crystal & method & remark & result \\
\hline
exchange reaction RuF₅(g) + GeH₄(g) → RuHF₄(g) + GeH₃F(g) & r2SCAN-D4//ωB97X-D3(BJ) & not checked against measurements & H(TS) − H(separated reactants) at 298 K on the quartet path -40.0 kJ/mol \\
gas-phase formation of Ti(CH₃O)₄ and HF from Ti(CH₃O)₃F and CH₃OH by protonolysis & r2SCAN-D4//ωB97X-D3(BJ) & the same calculation in ωB97M-V missed its lab check on activation energies; the saddle lies below the separated products & activation enthalpy at 298 K relative to the separated reactants on the singlet surface 6.1 kJ/mol \\